First-principles data

## Zn₂RhBa₆ (space group P2₁/c)
DFT-r2SCAN results
Ba-5d N(EF) per eV per Ba atom: 0.81
Rh-4d N(EF) per eV per Rh atom: 0.15
Zn-3d N(EF) per eV per Zn atom: 0.003

## BiAgCa₄ (space group C2/c)
DFT-r2SCAN results
Ca-3d N(EF) per eV per Ca atom: 0.38
Ag-4d N(EF) per eV per Ag atom: 0.019
Bi-6s N(EF) per eV per Bi atom: 0.013
Bi-6p N(EF) per eV per Bi atom: 0.12

## Ca3Au4Zn2 (space group C2/m)
DFT-r2SCAN results
Ca-3d N(EF) per eV per Ca atom: 0.42
Au-5d N(EF) per eV per Au atom: 0.047
Zn-3d N(EF) per eV per Zn atom: 0.005

## Fe₂ZnBa₃O₉ (space group P-3m1)
r²SCAN+U results
Ba-5d N(EF) per eV per Ba atom: 0.023
Zn-3d N(EF) per eV per Zn atom: 0.031
Fe-3d N(EF) per eV per Fe atom: 0.10
O-2p N(EF) per eV per O atom: 0.53

## Bi₃MgBa (space group Pbcm)
r²SCAN+rVV10 results
Ba-5d N(EF) per eV per Ba atom: 0.40
Bi-6s N(EF) per eV per Bi atom: 0.012
Bi-6p N(EF) per eV per Bi atom: 0.40

## Ni3Bi2 (space group P-3m1)
r²SCAN+rVV10 results
Ni-3d N(EF) per eV per Ni atom: 0.92
Bi-6s N(EF) per eV per Bi atom: 0.032
Bi-6p N(EF) per eV per Bi atom: 0.54

## Ga₃IrBa (space group P-1)
DFT-r2SCAN results
Ba-5d N(EF) per eV per Ba atom: 0.30
Ir-5d N(EF) per eV per Ir atom: 0.21
Ga-4s N(EF) per eV per Ga atom: 0.016
Ga-4p N(EF) per eV per Ga atom: 0.13

## Sr₇Ge₆ (space group Pnma)
DFT-r2SCAN results
Sr-4d N(EF) per eV per Sr atom: 0.29
Ge-4s N(EF) per eV per Ge atom: 0.006
Ge-4p N(EF) per eV per Ge atom: 0.44

## Co₆Ca₂P₅ (space group I4/mmm)
DFT-r2SCAN results
Ca-3d N(EF) per eV per Ca atom: 0.24
Co-3d N(EF) per eV per Co atom: 0.63
P-3p N(EF) per eV per P atom: 0.19

## VCoRu2 (space group P4/mmm)
DFT-r2SCAN results
V-3d N(EF) per eV per V atom: 0.66
Co-3d N(EF) per eV per Co atom: 0.90
Ru-4d N(EF) per eV per Ru atom: 0.87

## AlK₈Sb₄ (space group Fd-3m)
r²SCAN+rVV10 results
Al-3p N(EF) per eV per Al atom: 0.011
Sb-5s N(EF) per eV per Sb atom: 0.003
Sb-5p N(EF) per eV per Sb atom: 3.15

## CoMg₁₃ (space group C2/m)
DFT-r2SCAN results
Co-3d N(EF) per eV per Co atom: 1.00

## Mn₇V₆ (space group R-3m)
DFT-r2SCAN results
V-3d N(EF) per eV per V atom: 0.77
Mn-3d N(EF) per eV per Mn atom: 0.61

## Ti₂HfAs₂ (space group P4/mbm)
DFT-r2SCAN results
Hf-5d N(EF) per eV per Hf atom: 0.62
Ti-3d N(EF) per eV per Ti atom: 0.65
As-4s N(EF) per eV per As atom: 0.008
As-4p N(EF) per eV per As atom: 0.071

## ZnAg₄ (space group Immm)
DFT-r2SCAN results
Ag-4d N(EF) per eV per Ag atom: 0.038
Zn-3d N(EF) per eV per Zn atom: 0.005

## Ni₃CoSc₂Si₄ (space group P-4m2)
DFT-r2SCAN results
Sc-3d N(EF) per eV per Sc atom: 0.66
Co-3d N(EF) per eV per Co atom: 0.65
Ni-3d N(EF) per eV per Ni atom: 0.30
Si-3p N(EF) per eV per Si atom: 0.25

## Al₂IrCa (space group Cmcm)
DFT-r2SCAN results
Ca-3d N(EF) per eV per Ca atom: 0.29
Ir-5d N(EF) per eV per Ir atom: 0.35
Al-3p N(EF) per eV per Al atom: 0.41

## HfZrPt2 (space group Amm2)
DFT-r2SCAN results
Hf-5d N(EF) per eV per Hf atom: 0.43
Zr-4d N(EF) per eV per Zr atom: 0.49
Pt-5d N(EF) per eV per Pt atom: 0.093

## Mn₄LaGe₆ (space group Cm)
DFT-r2SCAN results
La-5d N(EF) per eV per La atom: 0.29
La-4f N(EF) per eV per La atom: 0.068
Mn-3d N(EF) per eV per Mn atom: 0.51
Ge-4s N(EF) per eV per Ge atom: 0.021
Ge-4p N(EF) per eV per Ge atom: 0.18

## Mo₄Ti₂Ge₃C₃ (space group C2/c)
DFT-r2SCAN results
Ti-3d N(EF) per eV per Ti atom: 0.67
Mo-4d N(EF) per eV per Mo atom: 0.99
Ge-4s N(EF) per eV per Ge atom: 0.029
Ge-4p N(EF) per eV per Ge atom: 0.27
C-2p N(EF) per eV per C atom: 0.11

## Ni₁₂Mn₃Cr (space group P4/mmm)
DFT-r2SCAN results
Cr-3d N(EF) per eV per Cr atom: 1.21
Mn-3d N(EF) per eV per Mn atom: 0.19
Ni-3d N(EF) per eV per Ni atom: 0.52

## PuIn₂Cs₃Br₉ (space group C2/m)
r²SCAN+U results
In-5s N(EF) per eV per In atom: 0.64
In-5p N(EF) per eV per In atom: 0.12
Pu-6d N(EF) per eV per Pu atom: 0.074
Pu-5f N(EF) per eV per Pu atom: 0.17
Br-4p N(EF) per eV per Br atom: 0.11

## Al₄IrNiY₂ (space group Amm2)
DFT-r2SCAN results
Y-4d N(EF) per eV per Y atom: 0.80
Ni-3d N(EF) per eV per Ni atom: 0.35
Ir-5d N(EF) per eV per Ir atom: 0.36
Al-3p N(EF) per eV per Al atom: 0.38

## Sr3Ag4In7 (space group C2/m)
DFT-r2SCAN results
Sr-4d N(EF) per eV per Sr atom: 0.53
Ag-4d N(EF) per eV per Ag atom: 0.050
In-5s N(EF) per eV per In atom: 0.067
In-5p N(EF) per eV per In atom: 0.46

## BiCu₅La₁₂ (space group Immm)
DFT-r2SCAN results
La-5d N(EF) per eV per La atom: 0.98
La-4f N(EF) per eV per La atom: 0.096
Cu-3d N(EF) per eV per Cu atom: 0.11
Bi-6s N(EF) per eV per Bi atom: 0.026
Bi-6p N(EF) per eV per Bi atom: 0.20

## Pd₂Eu₅ (space group C2/c)
DFT-r2SCAN results
Eu-5d N(EF) per eV per Eu atom: 0.62
Eu-4f N(EF) per eV per Eu atom: 0.30
Pd-4d N(EF) per eV per Pd atom: 0.11

## SrAu2Si2 (space group P4/nmm)
DFT-r2SCAN results
Sr-4d N(EF) per eV per Sr atom: 0.32
Au-5d N(EF) per eV per Au atom: 0.13
Si-3p N(EF) per eV per Si atom: 0.44

## m = 8 monophosphate tungsten bronze W₄O₁₄P
r²SCAN+U results
W-5d N(EF) per eV per W atom: 0.26
P-3p N(EF) per eV per P atom: 0.002
O-2p N(EF) per eV per O atom: 0.012

## VNb₄Ta₄ (space group I4/mmm)
DFT-r2SCAN results
Ta-5d N(EF) per eV per Ta atom: 0.94
Nb-4d N(EF) per eV per Nb atom: 0.89
V-3d N(EF) per eV per V atom: 0.92

## Ca2MgPd2Ga5 (space group P4/mbm)
DFT-r2SCAN results
Ca-3d N(EF) per eV per Ca atom: 0.30
Pd-4d N(EF) per eV per Pd atom: 0.23
Ga-4s N(EF) per eV per Ga atom: 0.076
Ga-4p N(EF) per eV per Ga atom: 0.35

## Hf₇B₆C₃ (space group Cmmm)
DFT-r2SCAN results
Hf-5d N(EF) per eV per Hf atom: 0.32
B-2p N(EF) per eV per B atom: 0.061
C-2p N(EF) per eV per C atom: 0.11

## IrRuCa₂Ge₂ (space group Ibam)
DFT-r2SCAN results
Ca-3d N(EF) per eV per Ca atom: 0.56
Ru-4d N(EF) per eV per Ru atom: 0.62
Ir-5d N(EF) per eV per Ir atom: 0.38
Ge-4s N(EF) per eV per Ge atom: 0.013
Ge-4p N(EF) per eV per Ge atom: 0.34